{"compound": "bare Mo(110) compared with AlN(0001) terminated on its top Al atoms by NH2 (three sites in four) and NH3 (one site in four)", "system": "initial uptake of MoO2Cl2 after the inhibitor 3-hexyne (100 Pa; a layer with a one-molecule gap in each cell wherever it stays), precursor pressure of 10 Pa", "method": "transition-state theory on r2SCAN+rVV10 (no better than guessing on published processes)", "remark": "this method missed its lab check on sticking probabilities; first steps on ideal surfaces, not a film's selectivity; the limits are for a further step that takes 1 s or no time; this approach missed its lab check on selectivity; uptake on AlN is rough; uptake on Mo(110) may be too high", "lower limit of log10 of the uptake rate on Mo(110) over that on AlN (250 °C)": 2.1, "lower limit of log10 of the uptake rate on Mo(110) over that on AlN (400 °C)": 2.9, "lower limit of log10 of the uptake rate on Mo(110) over that on AlN (550 °C)": 3.4, "upper limit of log10 of the uptake rate on Mo(110) over that on AlN (250 °C)": 5.4, "upper limit of log10 of the uptake rate on Mo(110) over that on AlN (400 °C)": 5.5, "upper limit of log10 of the uptake rate on Mo(110) over that on AlN (550 °C)": 5.5}